First-principles data

Task: estimate the GGA-PBEsol result for a (10-10) slab of EuHgPb in No. 186 (8.6 Å thick).
Answer: mean distance to the nearest neighbour 3.087 Å, distance between the film's outermost nuclei 7.502 Å and shortest distance between two atoms 2.958 Å

Task: estimate the GGA-PBEsol result for AlAs5Ga3In2P in No. 146.
Answer: volume 24.0 Å³/atom

Task: estimate the optB88-vdW result for the (110) surface of RuRh2Pd in P4/mmm (5.7 Å film) (remark: doubtful).
Answer: density of states within about 0.2 eV of the Fermi level 1.292 states/eV per atom

Q: What does HSE give for a (100) slab of Cl4Cu2KLi in No. 23 (12.7 Å thick)?
A: The calculated band gap is 4.05 eV.